When Ba4Sr3 [#191] is calculated with r2SCAN, the average Bader volume of Ba is 62.2 Å3 and the average Bader volume of Sr is 69.9 Å3.